First-principles data

Compound & System & Method & Remark & Mo 3d5/2 binding energy (referenced to the Fermi level, calibrated to one measured line) [eV] & XPS chemical shift of Mo 3d5/2 from the substrate component [eV] \\
\hline
bare Mo(110) surface & surface Mo atom (bonded to 10 Mo, and to I of the adsorbate; level with the adsorbate-free surface's top heavy atom; one of 6 alike) beside intact adsorbed HfI4, θ = 0.89 nm⁻² & RPBE ΔSCF on r2SCAN+rVV10 geometries & its lab check passed, but had no case like this; partly dissociated, with a bond stretched by over 18% & 227.68 & -0.21 \\